Q: What does PBEsol on rescaled r²SCAN geometries give for the C-N interstitial pair in molybdenum (Mo) [Im-3m] (supercell, N_sites = 108) (remark: not checked against measurements; the interaction reaches far, so further shells and periodic images may matter)?
A: The binding energy Eb in the most energetically favorable arrangement identified (positive values indicate attraction) is 0.373 eV.